Simulation summary

Crystal  Space group  Functional  Result
olivine-type Mg<sub>2</sub>SiS<sub>4</sub>  No. 62  r2SCAN  V<sub>zz</sub> at the Si nucleus -0.80 ×10²¹ V/m²; EFG asymmetry parameter η at the Si site 0.34
EuNpO<sub>4</sub>  No. 166  r2SCAN+U  magnitude of m<sub>s</sub>(Eu) with SOC 5.99 μB; magnitude of m<sub>s</sub>(Np) with SOC 1.71 μB; total spin magnetization with SOC 7.88 μB per formula unit